Simulation summary

| crystal | space group | system | functional | remark | enthalpy of formation [eV per atom] |
|---|---|---|---|---|---|
| ordered Hf$_{0.5}$Ti$_{0.5}$Te$_{5}$ | Amm2, orthorhombic | two-dimensional (2D) nanosheet, 1 layer | DFT (PBE) | doubtful: it includes the strain energy of another functional's geometry | -0.5 |
| Sn2CGe | R3m | - | r2SCAN meta-GGA | doubtful: it includes the strain energy of another functional's geometry | 0.6 |
| Sc3BiO6 | R3 | - | DFT (PBE) | - | -2.9 |
| Bi$_{4}$Se$_{3}$S$_{2}$Te | Cm, monoclinic | - | PBE+D3 | - | -0.4 |